{"compound": "ordered Ga0.5Al0.5N", "space_group": "Pmc21, no. 26", "system": "negative charge carriers (e⁻)", "method": "HSE06 + SOC", "highest power factor normalised by the relaxation time at room temperature [×10¹⁰ W/(m K² s)]": 2.1, "highest power factor normalised by the relaxation time at 600 K [×10¹⁰ W/(m K² s)]": 5.8, "highest power factor normalised by the relaxation time at 900 K [×10¹⁰ W/(m K² s)]": 10}